1. ordered Ba0.5Sr0.5SnO2 [Pmm2]: r2SCAN hole effective mass mh* harmonically averaged over directions 1.574 m0, E_mix (ref. SrSnO2 and BaSnO2, both Pmmn) 14.93 meV per atom
2. ordered Cs0.5Rb0.5Ag3Te2 [C2/m]: PBEsol hole effective mass mh* harmonically averaged over directions 0.464 m0, G_VRH 7.26 GPa, Young's modulus E in the Hill approximation 18.16 GPa, highest Gamma-point phonon wavenumber of the calculated cell 230.2 1/cm, E_mix (ref. RbAg3Te2 and CsAg3Te2, both P-3m1) 1.020 meV per atom, Hill-averaged Poisson ratio 0.251